r²SCAN gives Fe8NiRh7 (#221) a volumetric mass density of 9.63 g cm⁻³, an E_hull (compound itself excluded from the hull) of 33 meV/atom, an E_coh of 5.19 eV/atom and a N(EF) of 0.98 per eV per atom. r²SCAN gives LiScMg2Cr4Si4 (P4/nmm) a magnetic moment per atom of 0.00 μB/atom. r²SCAN predicts that TaVFe4 (#216) has an enthalpy of formation of -0.02 eV/atom. r²SCAN gives Zr2W3B3 (#11) an enthalpy of formation of -0.53 eV/atom. r2SCAN+rVV10 predicts that BiSc3O6 (#4) has an enthalpy of formation of -3.22 eV/atom. r2SCAN+rVV10 predicts that CuTiS2 (R3m) (no spin) has an enthalpy of formation of -1.13 eV/atom. r²SCAN predicts that MnCr2VTe6(2-1-12) surface (#163) has a work function of 5.07 eV. r²SCAN gives BaRuBe12 (#226) a G of 43.9 GPa and an E-modulus of 112 GPa.